{"formula": "rock-salt TaC", "sg": "Fm-3m", "xc": "PBE", "electronic density of states near the Fermi level (within about 0.4 eV) [states/eV per atom]": 0.317}